First-principles data

At the LAK on r²SCAN geometries level, an O atom (bonded to 3 Ga; 3.60 Å from the defect) at interstitial H (charge +1; as a hydroxyl; nearest metals Ga at 2.5 Å, Ga at 2.5 Å, Zn at 2.6 Å, Zn at 2.9 Å and Ga at 3.1 Å) in non-crystalline Ga-Zn oxide of metal composition Ga:Zn = 5:1 (remark: such values missed their lab check; a learned potential made the glass) shows a quadrupole coupling C_Q of ¹⁷O of 4.77 MHz.